| Crystal | Symmetry | Functional | Remark | Energy relative to the P-6 ordering [meV/atom] |
|---|---|---|---|---|
| hexagonal N3NbTaTi | P-62m | PBE | doubtful: it includes the strain energy of another functional's geometry | -3.323 |
| hexagonal N3TaTiW | P-62m | r²SCAN | doubtful: it includes the strain energy of another functional's geometry | 2.499 |
| CrNbVN3 | P-62m | revPBE | doubtful: it includes the strain energy of another functional's geometry | -1.379 |